Simulation summary

With PET-MAD-S 1.6+D3(BJ) (machine-learned potential), we obtain for AlAsSiS (space group P3m1) a modulus of rigidity (Hill average) of 23.35 GPa, a Hill-averaged Young's modulus of 58.07 GPa, a C11 of 129.9 GPa, a C12 of 32.53 GPa, a C13 of 14.40 GPa and a C33 of 33.47 GPa. Calculations on ordered Mg₀.₅Zn₀.₅PbAs₂ (space group I4̄) ([100] axis strained by +2.4%, remaining dimensions unchanged) with PET-OMat-S (machine-learned potential) (remark: without LO-TO splitting) yield a highest Γ-point phonon frequency of 270 cm^-1. Calculations on the Mn-Co-In compound Mn₂CoIn (space group F4̄3m) (under biaxial strain of -1.5% in the (111) plane) with DFT-PBEsol (remark: not the ground state) yield a minimum optical phonon frequency ω_min at the Γ point (imaginary modes negative) of 153.4 cm^-1. With r2SCAN+SOC, we obtain for HfZr₃CN₂ (space group Imm2) a density of electronic states g(E) within roughly 0.2 eV on either side of the Fermi level of 0.579 states/eV per atom. With DFT-PBEsol, we obtain for AgGaGeSe₄ (space group I4̄) a direction-averaged hole mass mh (harmonic mean) of 0.247 m_e, a modulus of rigidity (Hill average) of 19.85 GPa, a Hill-averaged Young's modulus of 50.33 GPa, a C11 of 51.18 GPa and a C12 of 22.93 GPa. Calculations on the calcium zinc oxide CaZnO₂ (space group P4/mmm) with DFT-r2SCAN yield a heat of formation of -2.21 eV atom⁻¹. Calculations on the rubidium mercury scandium fluoride RbHgScF₆ (space group P312) with DFT-HSE06 yield a calculated min. direct gap of 5.418 eV. With DFT-HSE06, we obtain for the Sr-Ti-Pd-Al compound SrTiPd₂Al (space group I4̄m2) (constrained to the SrScPd₂Al lattice) a calculated bandgap energy of 0.00 eV. With HISS, we obtain for the Sc-Hf-Zr-Ni compound Sc₃HfZr₂Ni₆ (space group C2/m) (+2% biaxial (001) strain at constant perpendicular cell length) a calculated bandgap energy of 0.00 eV. Calculations on ordered Cd₀.₂₅Hg₀.₅Zn₀.₂₅S (space group Cm) (uniaxially strained by -1.5% along [100]) with DFT-PBEsol yield a strain energy Es of 1.197 meV/atom and a uniaxial stress σ (positive in tension) of -1.085 GPa. With DFT-HSE06, we obtain for Nb2BC (space group Amm2) (on the lattice of V2BC) a density of electronic states g(E) within roughly 0.2 eV on either side of the Fermi level of 0.244 states/eV per atom and a mean carrier speed at the Fermi energy of 9.133 10⁵ m/s. With DFT-r2SCAN, we obtain for Li2SrCaSb2 (space group P-3m1) a direction-averaged hole mass mh (harmonic mean) of 0.212 m_e. With DFT (LDA), we obtain for the Ba-Ca-Mg compound BaCaMg (space group I4mm) (constrained to the BaCaZn lattice) a density of electronic states g(E) within roughly 0.2 eV on either side of the Fermi level of 1.087 states/eV per atom and a mean carrier speed at the Fermi energy of 3.202 10⁵ m/s. With revM11, we obtain for Au2HgSiSSe3 (space group Cm) a calculated bandgap energy of 5.76 eV. Calculations on L10 FePt (uniaxially strained by +1% along [100]) with MEAM (force field) yield a minimum optical phonon frequency ω_min at the Γ point (imaginary modes negative) of 174.4 cm^-1. Calculations on the tantalum tungsten molybdenum phosphide TaW₂MoP₄ (space group Pmm2) with HISS yield a density of electronic states g(E) within roughly 0.2 eV on either side of the Fermi level of 0.360 states/eV per atom. Calculations on Pb₂SnS₂Te (space group P3̄m1) with r2SCAN-L (remark: doubtful) yield a direction-averaged hole mass mh (harmonic mean) of 0.126 m_e. With DFT-HSE06, we obtain for Pd2Tl3 (space group P-3m1) (-1.6% biaxial strain in the (10-10) plane) a density of electronic states g(E) within roughly 0.2 eV on either side of the Fermi level of 0.236 states/eV per atom, a strain energy Es of 3.369 meV/atom and a mean biaxial stress (tension positive) of -1.585 GPa. Calculations on the strontium magnesium copper arsenide Sr₃Mg₂Cu₂As₄ (space group P3̄m1) with DFT-PBEsol yield a bulk modulus B of 58 GPa. With DFT-PBEsol, we obtain for YInGe₂O₇ (space group C2) (+2% biaxial (001) strain at constant perpendicular cell length) a calculated bandgap energy of 2.63 eV. With PET-OMAD-S (machine-learned potential), we obtain for the Sc-Ru-Ir compound Sc₄Ru₃Ir (space group Im3̄m) a bulk modulus B of 147 GPa. Calculations on the W-Pt compound WPt (space group P4/nmm) with DFT-HSE06 yield a θD from elastic constants of 297.6 K. With PET-OMat-S (machine-learned potential), we obtain for the cobalt aluminum germanide Co₄Al₃Ge (space group Pmmm) a modulus of rigidity (Hill average) of 66.94 GPa, a Hill-averaged Young's modulus of 177.6 GPa, a Hill-averaged Poisson ratio of 0.326, an aggregate compressional wave velocity VP of 6.139 km/s, a polycrystalline transverse sound velocity of 3.118 km/s and a θD from elastic constants of 457.8 K. With DFT-HSE06, we obtain for ScPt2Zn3 (space group P6/mmm) a density of electronic states g(E) within roughly 0.2 eV on either side of the Fermi level of 0.443 states/eV per atom, a modulus of rigidity (Hill average) of 50.44 GPa, a Hill-averaged Young's modulus of 134.8 GPa, a C11 of 190.1 GPa, a C12 of 105.5 GPa and a C13 of 97.20 GPa.